With r2SCAN+rVV10, we obtain for glassy 65.2HfO2–8.7Al2O3–17.4ZrO2–8.7SiO2 (mol%) (remark: a learned potential made the glass) a dens. of 7.517 g/cm3, a Young's modulus of 147 GPa, a cation coordination number (mean) of 6.02, an average bond distance of 2.055 Å and a formation energy E_f of -3.58 eV per atom. With r2SCAN+rVV10, we obtain for glassy 33.3Ta2O5–66.7TiO2 (mol%) (remark: a learned potential made the glass) a dens. of 6.184 g/cm3, a Young's modulus of 103 GPa, a cation coordination number (mean) of 5.67, an average bond distance of 1.950 Å and a formation energy E_f of -3.14 eV per atom. With r2SCAN+rVV10, we obtain for glassy Zr0.54Hf0.38Ba0.08O0.768N0.768 (remark: a learned potential made the glass) a dens. of 7.192 g/cm3, a Young's modulus of 140 GPa, a cation coordination number (mean) of 6.03, an average bond distance of 2.224 Å and a formation energy E_f of -2.62 eV per atom. Calculations on glassy 68HfO2–19ZrO2–13SiO2 (mol%) with r2SCAN+rVV10 (remark: a learned potential made the glass) yield a dens. of 7.827 g/cm3, a Young's modulus of 138 GPa, a cation coordination number (mean) of 6.16, an average bond distance of 2.074 Å and a formation energy E_f of -3.60 eV per atom. With DFT-r2SCAN, we obtain for amorphous Zr53Fe31Al16 (remark: a learned potential made the glass) a dens. of 6.332 g/cm3, an average coordination number of 12.2, an average bond distance of 2.961 Å and a formation energy E_f of -0.0510 eV per atom. With r2SCAN+rVV10, we obtain for glassy 62.1HfO2–20.7Al2O3–17.2Ta2O5 (mol%) (remark: a learned potential made the glass) a dens. of 7.542 g/cm3, a Young's modulus of 127 GPa, a cation coordination number (mean) of 5.65, an average bond distance of 1.998 Å and a formation energy E_f of -3.38 eV per atom. With DFT-r2SCAN, we obtain for amorphous Ti57Ta28Si15 (remark: a learned potential made the glass) a dens. of 8.039 g/cm3, an average coordination number of 12.2, an average bond distance of 2.893 Å and a formation energy E_f of -0.130 eV per atom. With r2SCAN+rVV10, we obtain for glassy 73.9ZrO2–13.6Ta2O5–12.5TiO2 (mol%) (remark: a learned potential made the glass) a dens. of 6.153 g/cm3, a Young's modulus of 132 GPa, a cation coordination number (mean) of 6.43, an average bond distance of 2.089 Å and a formation energy E_f of -3.46 eV per atom. With DFT-r2SCAN, we obtain for melt-quenched amorphous Ni62B19Si19 (remark: a learned potential made the glass) a dens. of 7.289 g/cm3, an average coordination number of 11.4, an average bond distance of 2.383 Å and a formation energy E_f of -0.287 eV per atom. With DFT-r2SCAN, we obtain for melt-quenched amorphous Fe75Si15P10 (remark: a learned potential made the glass) a dens. of 6.911 g/cm3, an average coordination number of 12.3, an average bond distance of 2.562 Å and a formation energy E_f of -0.121 eV per atom. Calculations on glassy 50.9SiO2–13.9Al2O3–27.9ZrO2–7.3B2O3 (mol%) with r2SCAN+rVV10 (remark: a learned potential made the glass) yield a dens. of 3.006 g/cm3, a Young's modulus of 77.6 GPa, a cation coordination number (mean) of 4.38, an average bond distance of 1.789 Å and a formation energy E_f of -3.08 eV per atom. Calculations on glassy 51.7Ta2O5–33.3HfO2–15Y2O3 (mol%) with r2SCAN+rVV10 (remark: a learned potential made the glass) yield a dens. of 7.763 g/cm3, a Young's modulus of 105 GPa, a cation coordination number (mean) of 6.07, an average bond distance of 2.069 Å and a formation energy E_f of -3.30 eV per atom.